Calculated properties

MgSiAsP in I212121, orthorhombic by r2SCAN+rVV10 (remark: doubtful: it includes the strain energy of another functional's geometry) -> formation energy -0.46 eV per atom
Rb4Na2PAs in P-6m2, hexagonal by PBEsol -> formation energy -0.28 eV per atom
W2InGaO8 in Imm2 by HSE06 (remark: doubtful: the run may have ended in a false, metastable or unconverged electronic or spin state) -> formation energy -1.77 eV per atom
In5Ga in C2/m by HSE06 -> formation energy 0.02 eV per atom
Pd3Au3Cu3In2Sn in P-1, triclinic by SG4 -> formation energy -0.28 eV per atom
TiWP in Pmmn by HSE06 (remark: doubtful: it includes the strain energy of another functional's geometry) -> formation energy -0.65 eV per atom
Hf4Nb4InSn in Cmmm, orthorhombic by r2SCAN+rVV10 -> formation energy -0.19 eV per atom
θ-Al2Cu by SCAN+rVV10 (remark: doubtful: it includes the strain energy of another functional's geometry) -> formation energy -0.26 eV per atom; vs experiment: formation enthalpy = -40.2 kJ/mol (θ)